| crystal | space group | theory | volume per atom [Å3/atom] |
|---|---|---|---|
| CaIrIn3 | Pnma | DFT-r2SCAN | 23.5 |
| PbIn2O5 | Cmcm | DFT-r2SCAN | 14.9 |
| Mo3RhN | No. 221 | DFT-r2SCAN | 13.4 |
| SrAg2SnSe3S | No. 1 | r²SCAN+rVV10 | 25.7 |
| ZrPtGa | No. 190 | DFT-r2SCAN | 17.6 |
| Rb2CuAgH4 | No. 70 | DFT-r2SCAN | 19.0 |
| C8H20N6S2 | No. 9 | r²SCAN+rVV10 | 9.0 |
| KTl2F7 | No. 65 | DFT-r2SCAN | 16.5 |
| Mg5TiPd6 | No. 65 | DFT-r2SCAN | 15.7 |
| Na4ScSbO6 | C2 | DFT-r2SCAN | 11.8 |
| Ag2Au | No. 8 | DFT-r2SCAN | 17.4 |
| BaRh2Ga3 | No. 63 | DFT-r2SCAN | 19.4 |
| AuAlSn | P4/nmm | DFT-r2SCAN | 20.1 |
| Na3Cr(AsO4)(CO3) | No. 11 | r²SCAN+U | 12.4 |
| Bi3Se3S | No. 11 | r²SCAN+rVV10 | 28.4 |
| KPbNiF6 | No. 149 | r²SCAN+U | 17.4 |